When CuAl7 (space group Fm-3m) is calculated with r²SCAN, the bulk modulus is 100 GPa.